- cubic Cd3Nb (Pm-3m, No. 221): N12 formation energy per atom 0.1 eV/atom